DFT results

r²SCAN run on (010)-oriented alpha-Bi₂Pd surface, thickness t = 8.5 Å finished: N(E) within ~0.2 eV of E_F = 0.469 states/eV per atom
r2SCAN+rVV10 run on Mo₄S₃Te₅ (space group Pm), 2D sheet, 1 ML finished: N(E) within ~0.2 eV of E_F = 0.239 states/eV per atom
PBEsol run on RuGe₂ (space group Fm3̄m) finished: N(E) within ~0.2 eV of E_F = 0.801 states/eV per atom, mean carrier speed at the Fermi energy = 4.591 10⁵ m/s
PBEsol run on FeCo5 (space group P2/m) finished: N(E) within ~0.2 eV of E_F = 0.987 states/eV per atom, spin polarisation of the electronic states near the Fermi level = -69.10 %, maximum local spin moment = 2.500 Bohr magnetons
PBE run on ZrB12 (space group Fm-3m), (001) surface, 11.1 Å film finished: N(E) within ~0.2 eV of E_F = 0.168 states/eV per atom
PBE run on (112̄0)-oriented RuCuAl₄ surface (space group R3̄m), thickness t = 4.1 Å finished: N(E) within ~0.2 eV of E_F = 0.754 states/eV per atom
PBEsol run on TiNbO4 (space group I-4m2), (100) surface, 7.8 Å film finished: N(E) within ~0.2 eV of E_F = 0.187 states/eV per atom
PBE run on (111)-oriented CaF2-type CoSi₂ surface, thickness t = 15.5 Å finished: N(E) within ~0.2 eV of E_F = 0.472 states/eV per atom
LDA run on 1T-TiTe₂ (space group P3̄m1), 2D sheet, N = 3 layers finished: N(E) within ~0.2 eV of E_F = 0.497 states/eV per atom
PBE run on orthorhombic NiGe (space group Pnma), (100) surface, 5.3 Å film finished: N(E) within ~0.2 eV of E_F = 0.522 states/eV per atom
revPBE+D3(BJ) run on CuAl2 (space group Cmmm), (010) surface, 5.8 Å film finished: N(E) within ~0.2 eV of E_F = 0.351 states/eV per atom
PBE run on TiVGe₂ (space group Imm2) finished: N(E) within ~0.2 eV of E_F = 0.679 states/eV per atom, mean carrier speed at the Fermi energy = 3.590 10⁵ m/s
PBEsol run on CoFe, (110)-oriented slab, thickness ≈ 12 Å, Al substituted for the outermost Fe finished: N(E) within ~0.2 eV of E_F = 0.685 states/eV per atom, spin polarisation of the electronic states near the Fermi level = -36.46 %, maximum local spin moment = 2.595 Bohr magnetons
LDA run on (0001)-oriented 2H-Ag surface, thickness t = 11.8 Å finished: N(E) within ~0.2 eV of E_F = 0.293 states/eV per atom
r²SCAN run on Ni2GeSi (space group Pmc21), (010) surface, 11.5 Å film finished: N(E) within ~0.2 eV of E_F = 0.487 states/eV per atom
PBEsol run on (110)-oriented HfTaNbC₃ surface (space group I4mm), thickness t = 4.5 Å finished: N(E) within ~0.2 eV of E_F = 0.384 states/eV per atom